First-principles data

With HISS, we obtain for O-site vacancy in a low-density amorphous InGaZnO<sub>4</sub> model (5.24 g/cm³) (168-atom cell, configuration 5, Fermi energy at the conduction band edge, ½O<sub>2</sub> reference) (remark: a learned potential made the glass; not checked against measurements) a ΔE<sub>f</sub> of the most stable configuration among the sites, q = 0 of 2.74 eV.